{"formula": "Pt4NiCu3", "sg": "P4/mmm", "case": "+1.5% uniaxial strain along [100]", "xc": "PBEsol", "mean atomic volume [A^3/atom]": 13.2}